Simulation summary

Ir7Ga in Fm-3m
functional: DFT (PBEsol)
electrical resistivity at 300 K: 9.3 μΩ-cm

RuAl$_5$ in I4/mcm
functional: DFT (r2SCAN)
electrical resistivity at 300 K: 51.8 μΩ-cm

Ag$_2$CuAl in P4mm
functional: DFT (PBEsol)
electrical resistivity at 300 K: 5.5 μΩ-cm

TaAgPtNi in I$\bar{4}$m2
functional: DFT (r2SCAN)
electrical resistivity at 300 K: 66.8 μΩ-cm